DFT results

compound  space group  case  method  remark  result
(112̄0) trigonal InAl₃N₂P₂ surface  P3m1, no. 156  3.5 Å thick film  PBEsol  -  ionization potential 5.59 eV
CuMoO4-III  P-1  (001) surface, 17.4 Å film  PBEsol  not the ground state; doubtful: two programs disagree under PBEsol  largest spin moment on one atom 0.523 μB
NiAs-type aluminum arsenide  -  Li at the Al position, 1 out of 18  r²SCAN  -  substitution energy -0.05 eV
(110) tetragonal Ti₂NbPd surface  P4/mmm, no. 123  11.2 Å thick film  r²SCAN  -  work function 4.19 eV
monoclinic GeSSe  P2₁/c, no. 14  -  r2SCAN+D3(BJ)  -  volume 26.1 Å³ per atom
(100) orthorhombic AlSiP₃ surface  Pnma, no. 62  8.8 Å thick film  PBEsol+D3(BJ)  doubtful: the cells may differ in a second way, such as a distortion that only some of them made, so their differences needn't come from the stated change  calculated band gap 0.46 eV
orthorhombic Ag₂Au₆Sn  Imm2, no. 44  -  r²SCAN  -  calculated band gap 0.00 eV
(100) monoclinic Nb₈V₂Mo surface  C2/m, no. 12  7.5 Å thick film  r2SCAN+SOC  doubtful: it includes the strain energy of another functional's geometry  surface energy 2.66 J/m²
1T'-tantalum ditelluride  -  Bi at the Te position (site 3 of 3), 1 out of 18  r2SCAN+SOC  -  density of states within about 0.4 eV of the Fermi level 0.405 states/eV per atom
monoclinic RbSb  P2₁/c, no. 14  S at the Sb position (8-fold site), 1 out of 16  HSE06  doubtful: a label or description may not fit the structure that was computed  mean distance from the doped site to its 2 nearest neighbours 2.909 Å
monoclinic Ga₆AlP₂As₅  Cm, no. 8  Sb at the P position (next to 1 Al and 3 Ga), 1 out of 6  PET-OMat-S (machine-learned potential)  -  substitution energy 0.85 eV
hexagonal Ti₆RuAlC₄  P6̄m2, no. 187  neutral Ru-on-Ti antisite (site 1 of 3), vs. pure elements, 48 atoms/cell  r²SCAN  -  formation energy 1.25 eV
monoclinic Pt₂Fe₃Si₂  C2/m, no. 12  -  r2SCAN+rVV10  doubtful: it includes the strain energy of another functional's geometry  formation energy -0.34 eV per atom
Fe2SnBiO6  R3  neutral Bi-on-Sn antisite, 40-atom cell  HLE17  not the ground state  density of states within about 0.4 eV of the Fermi level 0.308 states/eV per atom; spin polarisation near the Fermi level -99.98 %; net spin moment of the cell 37 μB; largest spin moment on one atom 3.983 μB
(100) orthorhombic MoNiSi surface  Pnma, no. 62  8.9 Å thick film  r²SCAN  -  density of states within about 0.2 eV of the Fermi level 0.548 states/eV per atom
(112̄0) trigonal GaB₃N₃P surface  P3m1, no. 156  4.3 Å thick film  rev-vdW-DF2  doubtful: it includes the strain energy of another functional's geometry  surface energy 0.89 J/m²